Calculated properties

Lu$_3$CuO$_6$ (P-1, No. 2) / r2SCAN / strongest infrared line: 334 cm-1 / strongest infrared line's intensity: 1431 km/mol / total infrared intensity: 6791 km/mol / highest polar longitudinal frequency: 663 cm-1
Ge8Se7S (P-1), at 600 K / r2SCAN+rVV10 / frequency below which heat is carried in 100 nm grains (50%): 43 cm-1 / frequency below which heat is carried in 100 nm grains (90%): 91 cm-1
Ba$_3$Si$_4$ (P4$_2$/mnm, No. 136) / r2SCAN / rms displacement at 298 K (Ba, c): 0.115 Å / rms displacement at 298 K (Ba, perpendicular to c): 0.112 Å / rms displacement at 298 K (Si, c): 0.112 Å / rms displacement at 298 K (Si, perpendicular to c): 0.112 Å
Ga$_2$Se$_2$S (Cc, No. 9), electron carriers / r2SCAN with spin–orbit coupling / Seebeck coefficient at 300 K (doping 1e+18 per cm³): -303 μV/K / Seebeck coefficient at 300 K (doping 1e+19 per cm³): -128 μV/K / Seebeck coefficient at 300 K (doping 1e+20 per cm³): -35 μV/K